First-principles data

Compound  Space group  System  Theory  Defect formation energy [eV]
In2GaSb3  P3m1  neutral In-site vacancy (V_In) (site 1 of 2), 24-atom cell, from the pure elements  DFT (r2SCAN)  2.7